AM05 predicts that Cs2WOBr2Cl3 in Fmm2 (remark: doubtful: the average over energy may be far from the value at the Fermi level itself, and can even change the other way) has a mean density of states in a window of roughly ±0.4 eV centred on E_F of 0.284 states/eV per atom.
r2SCAN meta-GGA gives a neutral missing nitrogen atom (next to 1 B) in Al3BN2P2 in P3m1 (32-atom cell, chemical potentials of the pure elements) a formation energy of 5.05 eV.
mBEEF predicts that a neutral magnesium-on-zinc antisite in Mg6ZnGa in C2/m (32-atom cell, chemical potentials of the pure elements) (remark: doubtful: it includes the strain energy of another functional's geometry) has a formation energy of 0.13 eV.
r2SCAN meta-GGA gives RbTl4AgO2S in P4/mmm (remark: doubtful: the cell and its end members may not have kept one structure) a mixing enthalpy with respect to P4/mmm Rb5AgO2S and P4/mmm Tl5AgO2S of -6.343 meV/atom.
GFN1-xTB (tight binding) gives Ti7C2N5 in R-3m a bulk modulus B_0 of 242 GPa.
r2SCAN meta-GGA gives the (100) surface of CaPdBN in P4/nmm (9.3 Å film) (remark: doubtful: the gap is so narrow that the bands may be crossed or inverted) a computed electronic band gap of 0.11 eV.
vdW-DF-cx gives a neutral Zr-on-Zn antisite in ZrMoZn4 in F-43m (24-atom cell) (remark: doubtful: the average over energy may be far from the value at the Fermi level itself, and can even change the other way) a mean density of states in a window of roughly ±0.4 eV centred on E_F of 0.592 states/eV per atom.
DFT (PBEsol) gives In3P2As in C2 (remark: doubtful: the gap is so narrow that the bands may be inverted) a hole conductivity effective mass (directional harmonic mean) of 0.054 m_e.
HSE06 hybrid DFT predicts that the (11-20) surface of CsPbTlBr6 in P312 (3.8 Å film) has an electron affinity (EA) of 4.04 eV.
PET-MAD-S 1.6 (machine-learned potential) gives Ba2Ag2Sn in C2/c a lowest zone-center optical phonon frequency (negative if imaginary) of 50.87 cm⁻¹.
WC gives Si8CGe7 in Pm (remark: doubtful: it includes the strain energy of another functional's geometry) an E_f of 0.14 eV atom⁻¹.
r2SCAN meta-GGA gives a 2D sheet of TiTe in P4/nmm (2 monolayers) a work function of 3.82 eV.